gas-phase electron-impact dissociative ionization e + CoCl(CO)3 → Co(CO)3⁺ + Cl + 2e / ωB97M-V//ωB97X-D3(BJ) (remark: not checked against measurements; a ground state's spin is unsure) / Eth (thermochemical, 0 K) 10.49 eV
dissociative ionization of gaseous AlFI into AlF + I⁺ + 2 e⁻ by electron impact / B2GP-PLYP-D3(BJ)//ωB97X-D3(BJ) (remark: not checked against measurements) / Eth (thermochemical, 0 K) 11.78 eV
gas-phase dissociative attachment (e + AlCl2(NCO) → NCO + AlCl2⁻) / CCSD(T)//ωB97X-D3(BJ) (remark: not checked against measurements) / Eth (thermochemical, 0 K) 2.87 eV
the gas-phase dissociative electron attachment e⁻ + SbCl2(NCO) → SbCl(NCO) + Cl⁻ / ωB97M-V//ωB97X-D3(BJ) (remark: not checked against measurements) / Eth (thermochemical, 0 K) -0.21 eV
the gas-phase dissociative electron attachment e⁻ + GaMe(vinyl) → Ga(vinyl)⁻ + CH3 / B2GP-PLYP-D3(BJ)//ωB97X-D3(BJ) (remark: not checked against measurements) / Eth (thermochemical, 0 K) 1.34 eV
the gas-phase ion-pair formation e⁻ + SnH3Ph → SnH2Ph⁺ + H⁻ + e⁻ / CCSD(T)//ωB97X-D3(BJ) (remark: not checked against measurements) / Eth (thermochemical, 0 K) 9.25 eV
ion-pair production in the gas phase (e + SiH3Br → SiH2Br⁺ + H⁻ + e) / CCSD(T)//ωB97X-D3(BJ) (remark: not checked against measurements) / Eth (thermochemical, 0 K) 10.91 eV
gas-phase electron-impact dissociative ionization e + W(CO)5(PH3) → W(CO)4(PH3)⁺ + CO + 2e / r2SCAN-D4//ωB97X-D3(BJ) (remark: not checked against measurements) / Eth (thermochemical, 0 K) 9.97 eV
the gas-phase dissociative electron attachment e⁻ + CH3CHF → CH3CH + F⁻, parent molecule: 1-fluoroethyl radical / PBE0-D3(BJ)//ωB97X-D3(BJ) (remark: not checked against measurements; a ground state's spin is unsure) / Eth (thermochemical, 0 K) 1.94 eV
gas-phase ion-pair formation e⁻ + TiMeCl → TiMe⁺ + Cl⁻ + e⁻ / B2GP-PLYP-D3(BJ)//ωB97X-D3(BJ) (remark: not checked against measurements) / Eth (thermochemical, 0 K) 7.79 eV
electron-attachment-induced dissociation of gaseous ScF into F⁻ and a neutral scandium atom / ωB97M-V//ωB97X-D3(BJ) (remark: not checked against measurements; spin-contaminated) / Eth (thermochemical, 0 K) 2.77 eV
gas-phase dissociative electron attachment e⁻ + SiH2(SiMe3) → SiH2 + SiMe3⁻ / CCSD(T)//ωB97X-D3(BJ) (remark: not checked against measurements) / Eth (thermochemical, 0 K) 1.62 eV
gas-phase dissociative electron attachment e⁻ + RuCpEt(CO)2 → RuEt(CO)2⁻ + Cp / B2GP-PLYP-D3(BJ)//ωB97X-D3(BJ) (remark: not checked against measurements) / Eth (thermochemical, 0 K) 1.98 eV
the gas-phase dissociative ionization e⁻ + GeOCl2 → GeOCl + Cl⁺ + 2 e⁻ / PBE0-D3(BJ)//ωB97X-D3(BJ) (remark: not checked against measurements) / Eth (thermochemical, 0 K) 16.25 eV
gas-phase dissociative ionization e⁻ + AlCl2(NHMe) → AlCl2⁺ + NHMe + 2 e⁻ / B2GP-PLYP-D3(BJ)//ωB97X-D3(BJ) (remark: not checked against measurements) / Eth (thermochemical, 0 K) 12.07 eV
gas-phase dissociative electron attachment e⁻ + Ti(MeCp)Cl3 → Ti(MeCp)Cl2 + Cl⁻ / PBE0-D3(BJ)//ωB97X-D3(BJ) (remark: not checked against measurements) / Eth (thermochemical, 0 K) 0.07 eV
gas-phase ion-pair formation e⁻ + AlMe2(OSiH3) → AlMe(OSiH3)⁺ + CH3⁻ + e⁻ / CCSD(T)//ωB97X-D3(BJ) (remark: not checked against measurements) / Eth (thermochemical, 0 K) 10.02 eV
electron ionization of gaseous AsN with loss of a neutral nitrogen atom to leave As⁺ + 2e⁻, parent molecule: arsenic mononitride / B2GP-PLYP-D3(BJ)//ωB97X-D3(BJ) (remark: this method's mean absolute error is over its lab check's limit; an atom's spin-orbit lowering may be too small) / Eth (thermochemical, 0 K) 14.56 eV
gas-phase dissociative ionization e⁻ + nBuOH → CH3CH2CH2CHOH⁺ + H + 2 e⁻, parent molecule: 1-butanol / PBE0-D3(BJ)//ωB97X-D3(BJ) / Eth (thermochemical, 0 K) 10.30 eV
gas-phase dissociative ionization e⁻ + TaCl4(NHMe) → TaCl3(NHMe) + Cl⁺ + 2 e⁻ / PBE0-D3(BJ)//ωB97X-D3(BJ) (remark: not checked against measurements) / Eth (thermochemical, 0 K) 16.81 eV
ion-pair production in the gas phase (e + BCl3(OH2) → BCl2(OH2)⁺ + Cl⁻ + e) / PBE0-D3(BJ)//ωB97X-D3(BJ) (remark: not checked against measurements) / Eth (thermochemical, 0 K) 7.10 eV
dissociative ionization of gaseous MnBr3 into MnBr2 + Br⁺ + 2 e⁻ by electron impact / ωB97M-V//ωB97X-D3(BJ) (remark: not checked against measurements) / Eth (thermochemical, 0 K) 12.70 eV
the gas-phase ion-pair formation e⁻ + SnH2Et → SnH2⁻ + C2H5⁺ + e⁻ / PBE0-D3(BJ)//ωB97X-D3(BJ) (remark: not checked against measurements) / Eth (thermochemical, 0 K) 8.50 eV
gas-phase dissociative ionization e⁻ + GaH2(OtBu) → GaH2 + OtBu⁺ (rearranged) + 2 e⁻ / ωB97M-V//ωB97X-D3(BJ) (remark: not checked against measurements) / Eth (thermochemical, 0 K) 9.86 eV
OH⁺ + ZrF3 + 2e⁻ fragmentation channel of gas-phase ZrF3(OH) under electron impact / r2SCAN-D4//ωB97X-D3(BJ) (remark: not checked against measurements) / Eth (thermochemical, 0 K) 18.41 eV
dissociative ionization of gaseous HfOBr2 into HfBr2 + O⁺ + 2 e⁻ by electron impact / CCSD(T)//ωB97X-D3(BJ) (remark: not checked against measurements) / Eth (thermochemical, 0 K) 20.83 eV
the gas-phase dissociative electron attachment e⁻ + GeH2Et → GeH2⁻ + C2H5 / PBE0-D3(BJ)//ωB97X-D3(BJ) (remark: not checked against measurements) / Eth (thermochemical, 0 K) 0.89 eV
the gas-phase ion-pair formation e⁻ + Mo(cod)(CO)3 → Mo(cod)(CO)2⁻ + CO⁺ + e⁻, cod: 1,5-cyclooctadiene / PBE0-D3(BJ)//ωB97X-D3(BJ) (remark: not checked against measurements) / Eth (thermochemical, 0 K) 14.91 eV
gas-phase dissociative ionization e⁻ + RhCp(SMe2) → RhCp⁺ + Me2S + 2 e⁻ / r2SCAN-D4//ωB97X-D3(BJ) (remark: not checked against measurements; a ground state's spin is unsure) / Eth (thermochemical, 0 K) 8.04 eV
gas-phase dissociative electron attachment e⁻ + OPh → Ph + O⁻, parent molecule: phenoxyl radical / PBE0-D3(BJ)//ωB97X-D3(BJ) (remark: not checked against measurements) / Eth (thermochemical, 0 K) 4.07 eV
gas-phase dissociative electron attachment e⁻ + W(CO)5(CNMe) → W(CO)5⁻ + CNMe, CNMe: methyl isocyanide / ωB97M-V//ωB97X-D3(BJ) (remark: not checked against measurements) / Eth (thermochemical, 0 K) 0.04 eV
the gas-phase dissociative ionization e⁻ + SiFBrI → SiFBr + I⁺ + 2 e⁻ / CCSD(T)//ωB97X-D3(BJ) (remark: not checked against measurements) / Eth (thermochemical, 0 K) 11.48 eV